Simulation summary

Task: estimate the r2SCAN meta-GGA result for As2Co2O7 (P21/c).
Answer: magnetization M 0.00 μB per atom

Q: What does r2SCAN+rVV10 give for rubidium copper tantalum selenide (RbCu2TaSe4) (Ama2)?
A: The magnetization M is 0.00 μB per atom.

Task: estimate the r2SCAN+rVV10 result for NaCr4Ru(CO)20(C2HNF2)3(CN)F2 (P1).
Answer: magnetization M 0.00 μB per atom

Task: estimate the r2SCAN meta-GGA result for Be3Al2C3 (Cm).
Answer: magnetization M 0.00 μB per atom

Q: What does r2SCAN meta-GGA give for INi2Si2Sm2 (P-4m2) (remark: 4f moments left out)?
A: The magnetization M is 0.00 μB per atom.

Task: estimate the r2SCAN+rVV10 result for Al2TeSe2 (I41md).
Answer: magnetization M 0.00 μB per atom

Task: estimate the r2SCANh result for O35STa12Y4 (P1).
Answer: magnetization M 0.00 μB per atom

Q: What does r2SCAN+rVV10 give for HKMg2Te2 (P4/mmm)?
A: The magnetization M is 0.00 μB per atom.

Task: estimate the r2SCAN meta-GGA result for Ruddlesden-Popper O4SnSr2 (I4/mmm).
Answer: magnetization M 0.00 μB per atom

Task: estimate the r2SCAN meta-GGA result for La2O5Se2Zr2 (I4/mmm).
Answer: magnetization M 0.00 μB per atom

Task: estimate the DFT (PBEsol) result for zirconium tin carbide (Zr4SnC3) (P63/mmc).
Answer: magnetization M 0.00 μB per atom

Task: estimate the r2SCAN+rVV10 result for Li3NdOSe2 (P4/nmm) (remark: 4f moments left out).
Answer: magnetization M 0.00 μB per atom

Q: What does r2SCAN+rVV10 give for intermetallic Ta11Pd20Hg8 (Immm)?
A: The magnetization M is 0.00 μB per atom.

Task: estimate the r2SCAN meta-GGA result for aluminum titanium oxide (AlTiO3) (R32).
Answer: magnetization M 0.20 μB per atom

Q: What does r2SCAN+U give for Th2S3-type Ti2O3 (Pnma)?
A: The magnetization M is 0.00 μB per atom.

Q: What does r2SCAN+rVV10 give for HgSe3TeZn3 (R3m)?
A: The magnetization M is 0.00 μB per atom.